{"formula": "tetragonal Zr2PtNi3Si4", "sg": "P-4m2, tetragonal", "case": "neutral zirconium-on-nickel antisite defect (ZrNi) (5-fold site), 40-site supercell, all Δμ = 0 relative to the elemental phases", "xc": "MS-B86bl", "remark": "doubtful: it includes the strain energy of another functional's geometry", "formation energy [eV]": 5.0}
{"formula": "Heusler HfCu2Al", "case": "neutral copper-on-aluminum antisite defect (CuAl), 32-site supercell, all Δμ = 0 relative to the elemental phases", "xc": "r2SCAN", "formation energy [eV]": 0.8}
{"formula": "orthorhombic Ga3P2As", "sg": "C222, orthorhombic", "case": "neutral gallium-on-phosphorus antisite defect (GaP) (site 3 of 3), 24-site supercell, all Δμ = 0 relative to the elemental phases", "xc": "HSE06", "remark": "doubtful: it includes the strain energy of another functional's geometry", "formation energy [eV]": 2.7}
{"formula": "tetragonal Sc5RuNi2", "sg": "I4/mcm, tetragonal", "case": "neutral nitrogen in an interstitial position (N(i)), 32-site supercell, all Δμ = 0 relative to the elemental phases", "xc": "r2SCAN", "formation energy [eV]": -2.5}
{"formula": "orthorhombic In2Al5AsSb6", "sg": "Imm2, orthorhombic", "case": "neutral arsenic-on-indium antisite defect (AsIn) (next to 2 As and 2 Sb), 28-site supercell, all Δμ = 0 relative to the elemental phases", "xc": "r2SCAN+D3(BJ)", "remark": "doubtful: it includes the strain energy of another functional's geometry", "formation energy [eV]": 1.8}
{"formula": "orthorhombic Zn6S5Se", "sg": "C222, orthorhombic", "case": "neutral oxygen in an interstitial position (O(i)), 24-site supercell, all Δμ = 0 relative to the elemental phases", "xc": "PBEsol", "formation energy [eV]": 0.2}
{"formula": "hexagonal ZrFe6P4", "sg": "P-6m2, hexagonal", "case": "neutral vacant iron site (VFe) (12-fold site), 33-site supercell, all Δμ = 0 relative to the elemental phases", "xc": "MACE-MPA-0 (machine-learned potential)", "formation energy [eV]": 1.1}
{"formula": "monoclinic Ga2Se2Te", "sg": "Cc, monoclinic", "case": "neutral vacant tellurium site (VTe), 40-site supercell, all Δμ = 0 relative to the elemental phases", "xc": "LDA", "remark": "doubtful: it includes the strain energy of another functional's geometry", "formation energy [eV]": 2.3}
{"formula": "rhombohedral sodium gadolinium sulfide (NaGdS2)", "sg": "R-3m, rhombohedral", "case": "neutral sodium self-interstitial (Na(i)), 28-site supercell, all Δμ = 0 relative to the elemental phases", "xc": "PBEsol", "formation energy [eV]": 1.1}
{"formula": "monoclinic Sc2In3GaN6", "sg": "Pm, monoclinic", "case": "neutral vacant scandium site (VSc) (site 1 of 2), 24-site supercell, all Δμ = 0 relative to the elemental phases", "xc": "r2SCAN+D3(BJ)-ATM", "formation energy [eV]": 9.8}
{"formula": "rhombohedral Mg4Zn3O7", "sg": "R3, rhombohedral", "case": "neutral vacant oxygen site (VO) (site 2 of 3), 28-site supercell, all Δμ = 0 relative to the elemental phases", "xc": "MACE-MPA-0 (machine-learned potential)", "formation energy [eV]": 5.6}
{"formula": "triclinic In5Ga3As4Sb4", "sg": "P1, triclinic", "case": "neutral vacant antimony site (VSb) (site 4 of 4), 32-site supercell, all Δμ = 0 relative to the elemental phases", "xc": "PBEsol", "formation energy [eV]": 1.8}
{"formula": "monoclinic CaPd6In6", "sg": "C2/m, monoclinic", "case": "neutral vacant palladium site (VPd) (site 1 of 2), 26-site supercell, all Δμ = 0 relative to the elemental phases", "xc": "vdW-DF3-opt2", "remark": "doubtful: it includes the strain energy of another functional's geometry", "formation energy [eV]": 1.5}
{"formula": "monoclinic AuAgCuIn3", "sg": "C2/m, monoclinic", "case": "neutral gold-on-silver antisite defect (AuAg), 36-site supercell, all Δμ = 0 relative to the elemental phases", "xc": "PBEsol", "formation energy [eV]": -0.3}
{"formula": "rhombohedral Ba2AuO2Cl", "sg": "R-3m, rhombohedral", "case": "neutral vacant barium site (VBa), 42-site supercell, all Δμ = 0 relative to the elemental phases", "xc": "r2SCAN", "formation energy [eV]": 7.7}
{"formula": "hexagonal AgCu6In", "sg": "P-6m2, hexagonal", "case": "neutral oxygen in an interstitial position (O(i)), 24-site supercell, all Δμ = 0 relative to the elemental phases", "xc": "MACE-MPA-0 (machine-learned potential)", "formation energy [eV]": -0.6}
{"formula": "rhombohedral Cs3PS3", "sg": "R3m, rhombohedral", "case": "neutral vacant sulfur site (VS), 28-site supercell, all Δμ = 0 relative to the elemental phases", "xc": "MACE-MPA-0 (machine-learned potential)", "formation energy [eV]": 2.0}
{"formula": "orthorhombic Al4PAs2Sb", "sg": "Amm2, orthorhombic", "case": "neutral aluminum-on-arsenic antisite defect (AlAs), 32-site supercell, all Δμ = 0 relative to the elemental phases", "xc": "PBEsol", "formation energy [eV]": 2.9}
{"formula": "tetragonal Ba2GaNbO6", "sg": "P4/mmm, tetragonal", "case": "neutral niobium-on-gallium antisite defect (NbGa), 40-site supercell, all Δμ = 0 relative to the elemental phases", "xc": "MACE-MPA-0 (machine-learned potential)", "formation energy [eV]": -2.9}
{"formula": "tetragonal Ga3AlSb4", "sg": "P-4m2, tetragonal", "case": "neutral vacant antimony site (VSb) (next to 2 Al and 2 Ga), 32-site supercell, all Δμ = 0 relative to the elemental phases", "xc": "SevenNet-0 (machine-learned potential)", "remark": "doubtful", "formation energy [eV]": 2.3}
{"formula": "tetragonal TiCu3S4", "sg": "I-42m, tetragonal", "case": "neutral vacant sulfur site (VS), 32-site supercell, all Δμ = 0 relative to the elemental phases", "xc": "PBEsol", "formation energy [eV]": 1.9}
{"formula": "monoclinic ZrTaSn2Se8", "sg": "P2/m, monoclinic", "case": "neutral vacant tin site (VSn), 36-site supercell, all Δμ = 0 relative to the elemental phases", "xc": "PET-OMAD-S (machine-learned potential)", "remark": "doubtful: it includes the strain energy of another functional's geometry", "formation energy [eV]": 2.8}
{"formula": "orthorhombic V12CuGe3", "sg": "Pmmm, orthorhombic", "case": "neutral vacant vanadium site (Va(V)) (site 3 of 5), 32-site supercell, all Δμ = 0 relative to the elemental phases", "xc": "PET-MAD-S 1.6 (machine-learned potential)", "formation energy [eV]": 2.3}
{"formula": "tetragonal Li2TlGaSe4", "sg": "I-4, tetragonal", "case": "neutral gallium-on-thallium antisite defect (GaTl), 64-site supercell, all Δμ = 0 relative to the elemental phases", "xc": "PBEsol+D3", "remark": "doubtful: it includes the strain energy of another functional's geometry", "formation energy [eV]": -0.9}
{"formula": "CrCo7", "sg": "Fm-3m", "case": "neutral Co vacancy (next to 12 Co), 32-atom cell, Cr-rich", "xc": "PET-OMat-S (machine-learned potential)", "formation energy [eV]": 1.9}
{"formula": "cubic Ba2ScSnO6", "sg": "Fm-3m, cubic", "case": "neutral hydrogen in an interstitial position (H(i)), 30-site supercell, all Δμ = 0 relative to the elemental phases", "xc": "r2SCAN+SOC", "remark": "doubtful: it includes the strain energy of another functional's geometry", "formation energy [eV]": -1.9}
{"formula": "orthorhombic Nb8As3P5", "sg": "Amm2, orthorhombic", "case": "neutral vacant phosphorus site (VP) (site 1 of 4), 32-site supercell, all Δμ = 0 relative to the elemental phases", "xc": "LDA", "remark": "doubtful: it includes the strain energy of another functional's geometry", "formation energy [eV]": 4.8}
{"formula": "orthorhombic Ca2PdCuAl4", "sg": "Amm2, orthorhombic", "case": "neutral vacant aluminum site (VAl) (12-fold site), 32-site supercell, all Δμ = 0 relative to the elemental phases", "xc": "r2SCAN+D3(BJ)-ATM", "formation energy [eV]": 2.0}
{"formula": "trigonal MgZn2S2Te", "sg": "P3m1, trigonal", "case": "neutral magnesium-on-zinc antisite defect (MgZn) (next to 1 S and 3 Te), 54-site supercell, all Δμ = 0 relative to the elemental phases", "xc": "r2SCAN", "formation energy [eV]": -0.7}
{"formula": "monoclinic K3TaNb2O9", "sg": "Pm, monoclinic", "case": "neutral vacant niobium site (VNb) (site 1 of 2), 30-site supercell, all Δμ = 0 relative to the elemental phases", "xc": "HSE06", "remark": "doubtful: it includes the strain energy of another functional's geometry", "formation energy [eV]": 19.3}
{"formula": "monoclinic Sc2Pt2Ga3Al", "sg": "Cm, monoclinic", "case": "neutral scandium-on-platinum antisite defect (ScPt) (next to 1 Al, 5 Ga and 3 Sc), 32-site supercell, all Δμ = 0 relative to the elemental phases", "xc": "BEEF-vdW", "remark": "doubtful: it includes the strain energy of another functional's geometry", "formation energy [eV]": 3.4}
{"formula": "orthorhombic NbTi3O8", "sg": "Pmm2, orthorhombic", "case": "neutral niobium-on-titanium antisite defect (NbTi) (site 1 of 3), 24-site supercell, all Δμ = 0 relative to the elemental phases", "xc": "PET-MAD-S 1.6 (machine-learned potential)", "formation energy [eV]": 2.4}